Computed values

MnO6Sb2 (P4_2/mnm) by r2SCAN+U => distance to the next valence band of its spin 0.00 eV
AuCuMgSc (F-43m) by DFT-r2SCAN => calculated band gap with spin-orbit coupling 0.00 eV
CuS (P63mc) by DFT-r2SCAN => quadrupole coupling size (S) 4.91 MHz, highest NQR line (S) 2.46 MHz
Ca3Ge8Rh3 (C2/m) by DFT-r2SCAN => electrons per atom (filled shells, Rh 4d) 8.4, band centre from the Fermi level (filled shells, Rh 4d) -3.03 eV, electrons per atom (filled shells, Ge 4s) 1.5, band centre from the Fermi level (filled shells, Ge 4s) -8.76 eV, electrons per atom (filled shells, Ge 4p) 2.9, band centre from the Fermi level (filled shells, Ge 4p) -3.62 eV
Nb3WMo4 (P4/mmm) by DFT-r2SCAN => formation energy -0.11 eV/atom
TlNdP2S7 (P21/c) by DFT-HSE06 (remark: 4f levels left out) => calculated band gap 3.35 eV
Ca2Pd2Pt4P (I4/mmm) by DFT-r2SCAN => nearest neighbours (Pt–P) 2.27 Å, nearest neighbours (Pd–P) 2.31 Å, nearest neighbours (Ca–Pd) 3.00 Å
C34H22N4O8 (P-1) by r2SCAN+rVV10 shifted to the HSE06 gap => refractive index at long wavelengths 1.88, electronic permittivity 3.53, refractive index at 589 nm 1.95, birefringence at long wavelengths 0.437, birefringence at 589 nm 0.507, Abbe number 16
Mg2Rh3Ga (Cmmm) by DFT-r2SCAN => elastic constant (C44) 93.7 GPa, elastic constant (C55) 86.2 GPa, elastic constant (C66) 70.1 GPa
Ge2I7Rb3 (I4/mmm) by r2SCAN+rVV10 => energy above hull 31 meV/atom, cohesive energy 2.73 eV/atom, density 4.24 g/cm³, formation energy with spin-orbit coupling -0.983 eV/atom
RbBa(CO3)F (P-6m2) by r2SCAN shifted to the HSE06 gap => refractive index at 589 nm (across c) 1.57, refractive index at 589 nm (along c) 1.48
Ti4IrPd (P4/mmm) by DFT-r2SCAN => formation energy -0.61 eV/atom
La3Ni4Si2 (C2/m) by DFT-r2SCAN => nearest neighbours (Ni–Si) 2.29 Å, nearest neighbours (La–Ni) 2.86 Å
GaPd2Sc3 (P4/mmm) by DFT-r2SCAN => width of hyperbolic range 0.00 eV, mean interband ε2 from 800 to 2500 nm 29
Ga3Ge2MnSc3 (P-62m) by DFT-r2SCAN => largest spin moment within a sphere 3.05 μB
YbAl3CmO7 (Cmm2) by DFT-HSE06 => calculated band gap 1.15 eV